MgZnO2 (Pmc21) with 6.25% of the Mg sites occupied by Ce (1.3×10²¹ cm⁻³), neutral dopants arranged periodically in an ordered alloy, fixed undoped r2SCAN cell, without spin-orbit interaction by HSE06 on r2SCAN geometries (remark: this method missed its lab check) → Fermi level above the valence band edge 4.863 eV, rise of the absorption edge 1.034 eV, optical effective mass of the electrons 0.481 m_e, unscreened plasma energy 1.95 eV
bare TiO2 anatase (101) surface, Cl atom (in Cl2HSi; bonded to Si, and to Ti of the surface; one of 2 alike) of reacted SiHCl3 (split into Cl2HSi (on O and Ti) and Cl (on Ti)), coverage = 0.86/nm2 by r2SCAN ΔSCF on r2SCAN+rVV10 geometries (remark: not checked against measurements; other products may be lower) → core-level Cl 2p3/2 binding-energy shift (relative to Cl bonded to Si in gaseous SiHCl3) -1.06 eV, initial-state part of the Cl 2p3/2 shift (relative to Cl bonded to Si in gaseous SiHCl3) 0.38 eV, final-state (screening) part of the Cl 2p3/2 shift (relative to Cl bonded to Si in gaseous SiHCl3) -1.44 eV
the reaction MoF6* → MoF5* + F* on Si-terminated Mo3Si(110) precovered with 5.2 I per nm², 1.35 nm² cell by optB88-vdW//rev-vdW-DF2 (remark: the same calculation in rev-vdW-DF2 missed its lab check on clean surfaces' barriers; any barrier to entering the layer is left out) → energy of the transition state relative to the gas-phase reactant -1.46 eV
elementary step SiFN(CH3)2* → SiN(CH3)2* + F* on the Si-terminated (210) surface of HfSi (cell with b < c < a) by rev-vdW-DF2 (remark: not checked against measurements) → reaction energy (each species adsorbed separately) -0.14 eV
MoO2Cl2* dissociation to MoO2Cl* + Cl* on CH3/Mo(110) with 3.6 CH3 species/nm², A = 1.12 nm² by harmonic transition-state theory on RPBE//rev-vdW-DF2 (remark: may be too fast, as any rise to the separated fragments isn't counted) → log10 of the forward rate constant in s⁻¹ (200 °C) 5.8, log10 of the forward rate constant in s⁻¹ (300 °C) 7.0, log10 of the forward rate constant in s⁻¹ (400 °C) 7.8
baddeleyite (zirconia), Ir dopant on a Zr site, charge -2, spin 1/2, about C1 symmetry, nucleus: Zr with 7 O at 2.05 to 2.34 Å, 3.63 Å from the atom with the most spin by r2SCAN on HSE06 geometries (remark: hardly checked against measurements for such a metal; this charge is never the stable one; the isotropic part lacks core polarization; in a test radical the isotropic part was over 25% off the all-electron value) → axial ⁹¹Zr hyperfine coupling b (A∥ = a + 2b) -1.46 MHz
gas-phase dissociative electron attachment e⁻ + Sb(tBu)Cl2 → Sb(tBu)Cl + Cl⁻ by r2SCAN-D4//ωB97X-D3(BJ) (remark: not checked against measurements) → thermochemical threshold energy at 0 K -0.07 eV
(01-12) InF3, ligand transfer F* + Ga(CH3)3 → CH3* + GaF(CH3)2, which hands CH3 to a top In atom (originally bonded to 6 F), cell area 1.17 nm² by ωB97M-V//r2SCAN+rVV10 (remark: r2SCAN+rVV10 missed its lab check on barriers; a higher saddle may lie on the way; a ligand has nearly transferred in the adsorbed state; a more strongly bound state lies off this path; the barrier may be largely the molecule's release from another site; the saddle may be that of another motion) → overall barrier (largest rise from any state to a later one, desorption included) 1.56 eV
baddeleyite-type hafnium oxide, N dopant on an O site complexed with a Sc dopant on a Hf site, charge -1, spin 1/2, on the O site with 4 Hf at a mean 2.20 Å, about C1 symmetry, nucleus: Hf with 6 O at 2.08 to 2.24 Å and 1 N at 2.19 Å, 2.19 Å from the atom with the most spin by DD-PBE0 on HSE06 geometries (remark: this charge is never the stable one) → net spin on the atom (in its Voronoi cell) -0.007 electrons
the reaction Ni(iPr-amd)2* → Ni(iPr-amd)* + iPr-amd* on Al-terminated NiAl(100), iPr-amd: N,N'-diisopropylacetamidinate by harmonic transition-state theory on RPBE//rev-vdW-DF2 (remark: an adsorbed state has a lower form, perhaps behind a barrier; the path may rise further; only an estimate, as no saddle converged; the reactant is unbound in this method, so this means little) → log10 of the forward rate constant in s⁻¹ (200 °C) 8.7, log10 of the forward rate constant in s⁻¹ (300 °C) 9.3, log10 of the forward rate constant in s⁻¹ (400 °C) 9.7
WO2Cl* → WO2* + Cl* on O-precovered, Si-terminated tetragonal WSi2(112) (12.9 O/nm²), A = 1.24 nm² by harmonic transition-state theory on optB88-vdW//rev-vdW-DF2 (remark: the same calculation in rev-vdW-DF2 missed its lab check on clean surfaces' barriers; the surface itself rearranges; the layer rearranges into a higher form than its reference, and a lower one may exist; the saddle has no imaginary mode on a rigid slab; may include a further rebuilding of the surface) → log10 of the forward rate constant in s⁻¹ (200 °C) 9.0, log10 of the forward rate constant in s⁻¹ (300 °C) 9.6, log10 of the forward rate constant in s⁻¹ (400 °C) 10.0, log10 of the backward rate constant in s⁻¹ (300 °C, per site at unit coverages) 12.4
β-Si3N4(0001) surface with 6.0 NH2 and 6.0 NH groups per nm², Ti atom (bonded to 4 O, and to N of the surface) of intact adsorbed Ti(OMe)4, coverage = 0.67/nm2 by PBEsol ΔSCF on r2SCAN+rVV10 geometries (remark: not checked against measurements; less sure, as electrons probably drifted into a level that the hole pulls down; less sure for a transition metal in a compound) → core-level Ti 2p3/2 binding-energy shift (relative to Ti bonded to 4 O in gaseous Ti(OMe)4) -1.35 eV
amorphous In-Ga oxide (In:Ga = 3:1), O atom (bonded to 3 In at 2.04 to 2.21 Å), defect-free, quenched sample 8 by HSE06 on r2SCAN geometries (remark: such values missed their lab check; a learned potential made the glass) → quadrupole coupling C_Q of ¹⁷O 5.42 MHz
BN (F-43m), Sb migration by the interstitial mechanism, path: the lowest for long-range travel, charge -1 by DFT (PBEsol) (remark: a rival form or path lies close; not checked against measurements) → lowest principal value of the saddle's elastic dipole less the ground state's orientation average (positive if it expands the crystal) -10.7 eV, middle principal value of the saddle's elastic dipole less the ground state's orientation average (positive if it expands the crystal) 14.7 eV, highest principal value of the saddle's elastic dipole less the ground state's orientation average (positive if it expands the crystal) 34.5 eV
hexagonal gallium nitride, As dopant on a N site complexed with a F dopant on a N site, total magnetic moment 0 μB for q = +2 and 1 μB for q = +1, metastable configuration at q = +2 by HISS (remark: one charge is never the lowest (negative U); one vibration describes it poorly; from an extrapolated curve; such barriers missed their lab check, and real ones can be far lower) → classical capture barrier from the configuration-coordinate curves (electron capture at charge +2) 0.03 eV, Marcus capture barrier (electron capture at charge +2) 0.02 eV, Marcus capture barrier (hole capture at charge +1) 0.31 eV
amorphous phase of In-Ga-Zn-O with 4:1:1 cation stoichiometry, O atom (bonded to 2 In and 1 Ga; 3.36 Å from the defect) at an O vacancy holding one H (charge -1; as H on metal; the missing O was bonded to 4 In; nearest metals In at 1.8 Å, In at 2.1 Å, In at 2.5 Å, In at 2.5 Å and Ga at 3.4 Å) by r2SCAN meta-GGA (remark: such values missed their lab check; a learned potential made the glass; it may ionize in a larger cell; metals trap two of the electrons, and in HSE06 such forms are almost never as stable as charge +1) → quadrupole coupling C_Q of ¹⁷O 4.54 MHz, field-gradient asymmetry η 0.14